First-principles data

Within PBE, rhenium molybdenum oxide (Re3MoO12) (space group Im-3m) (remark: doubtful: it includes the strain energy of another functional's geometry) is found to have a ΔHf of -1.80 eV per atom. Within r²SCAN, Si8C3Ge5 (space group Pm) is found to have a ΔHf of 0.48 eV per atom. Co2PI (space group P-6m2) was studied in SCAN (remark: doubtful: it includes the strain energy of another functional's geometry), where its ΔHf equals 0.18 eV per atom. Within r²SCAN+rVV10, strontium zirconium osmium oxide (Sr3ZrOsO7) (space group I4mm) (remark: doubtful: it includes the strain energy of another functional's geometry) is found to have a ΔHf of -2.83 eV per atom. the Y-Ni-Al compound YNiAl (space group P-62m) was studied in PET-OMat-S (machine-learned potential), where its ΔHf equals -0.61 eV per atom. tantalum vanadium nitride (Ta3V3N4) (space group P4mm) was studied in PET-OMat-S (machine-learned potential), where its ΔHf equals -0.94 eV per atom. Within PBE, ordered Hf0.5Ti0.5Ge (space group Pmma) is found to have a ΔHf of -0.45 eV per atom. Within LDA, gallium phosphide (Ga4P) (space group P-43m) is found to have a ΔHf of 0.17 eV per atom.